{"compound": "NiIrBa2O6", "space_group": "Fm-3m, No. 225", "method": "DFT-HSE06", "volume per atom [A^3/atom]": 13.0}